Q: What does r²SCAN+rVV10 give for (La, Sb) co-doped anatase TiO$_{2}$ (1 La_Ti + 1 Sb_Ti in 16 f.u.) (relaxed to zero stress, lowest-energy configuration sampled, SG P1, axes as in ideal anatase, a ≤ b) (remark: not checked against measurements; functionals give different space groups; includes local shifts around the defects)?
A: The mean polar displacement Δ_Ti along a is 0.020 angstrom, the mean polar displacement Δ_Ti along b is 0.006 angstrom and the site-averaged Ti polar displacement δ$_{c}$ is 0.037 angstrom.